| Compound | Space group | Case | Method | Surface energy [J/m2] | experimental value |
|---|---|---|---|---|---|
| La2MnIr3 | R-3m | (01-12) surface, ending in half a plane of MnIr over La | r2SCAN | 1.38 | - |
| Ag3SbF12 | P-1 | (110) surface, ending in F over F and 2 F | r2SCAN | 0.20 | - |
| monoclinic Ta$_6$S (2 0 $\bar{1}$) surface | - | terminated by 2 Ta, with 2 Ta and Ta beneath | r2SCAN | 2.49 | - |
| NiRe2O8 | C2/m | (001) surface, ending in O over Re | r2SCAN+U+rVV10 | 0.23 | - |
| Ba$_3$In$_2$(PO$_4$)$_4$ (0 1 0) surface | P2$_1$/c | terminated by 2 O, with O beneath | r2SCAN | 0.76 | - |
| Ag$_2$CdSiSe$_2$S$_2$ (0 0 1) surface | C2 | terminated by a half-occupied layer of Cd, with Se beneath | r2SCAN | 0.46 | - |
| La$_3$Bi$_5$O$_{12}$ (1 0 0) surface | I$\bar{4}$3m | terminated by a half-occupied layer of La$_2$Bi$_4$, with Bi beneath | r2SCAN | 0.77 | - |
| Pt (1 1 1) surface | Fm$\bar{3}$m | Pt-terminated, with Pt beneath | r2SCAN | 1.68 | Pt (Fm-3m): mean surface energy 2.28 J/m² (polycrystal) |
| Ta$_4$CoP (0 0 1) surface | P4/mcc | terminated by a half-occupied layer of CoP, with 4 Ta beneath | r2SCAN | 2.66 | - |
| Cu$_2$ZnGaTe$_4$ (1 0 1) surface | I$\bar{4}$2m | terminated by a half-occupied layer of Zn, with Te beneath | r2SCAN+rVV10 | 0.61 | - |
| Na$_5$VO$_5$ (1 1 1) surface | Pbcm | terminated by a half-occupied layer of Na$_4$O$_2$, with 2 Na beneath | r2SCAN | 0.56 | - |
| TaVO5 | P21/c | (10-1) surface, ending in O over O, O, V, V, O and TaO3 | r2SCAN | 0.93 | - |
| Zr$_3$Ga$_2$ (2 0 1) surface | P4/mbm | Ga-terminated, with Zr beneath | r2SCAN | 1.77 | - |
| CaAl$_2$As$_2$O$_7$ (10$\bar{1}$4) surface | R32 | O-terminated, with Al, O and O beneath | r2SCAN | 0.98 | - |
| BaCu2Si2O7 | Pnma | (001) surface, ending in 2 O over BaO2 (out of BaSi2O2), O, 2 Si (out of BaSi2O2) and 2 Cu | r2SCAN | 1.09 | - |
| olivine-type Ca$_2$SiSe$_4$ (1 0 0) surface | - | Ca-terminated, with 2 Se beneath | r2SCAN+rVV10 | 0.71 | - |